Calculated properties

[r2SCAN meta-GGA] Ni2Pb7Sn [C2, monoclinic]: average bond length from Sn to its 8 closest atoms = 3.072 Å, average bond length from Pb to its 8 closest atoms = 3.138 Å
[r2SCAN meta-GGA] AuI7PbSn [P1, triclinic]: average bond length from Sn to its 8 closest atoms = 3.441 Å